Calculated properties

intermetallic CoPt5 in P-62m by HSE03 (remark: doubtful: the run may have ended in a false, metastable or unconverged electronic or spin state) => net magnetic moment μ 0.73 μB/atom
monoclinic wolframite-type CuWO4 in P2/c by HISS (remark: not the ground state) => net magnetic moment μ 0.17 μB/atom
CoGe4Mn2RuY2 in C222 by DFT (r2SCAN) => net magnetic moment μ 0.71 μB/atom
La2Ru3Co in R-3m by BEEF-vdW => net magnetic moment μ 0.13 μB/atom